Simulation summary

TiMo (space group Pmmn) was studied in DFT (r2SCAN), where its mean atoms-in-molecules (AIM) charge on Ti equals 0.80 e and its mean atoms-in-molecules (AIM) charge on Mo equals -0.80 e.